[r2SCAN+rVV10] rubidium lead tribromide (RbPbBr3) [R-3]: V/N = 40.2 A^3/atom
[HSE06+D3] MgSnI4 [C2/m]: V/N = 35.8 A^3/atom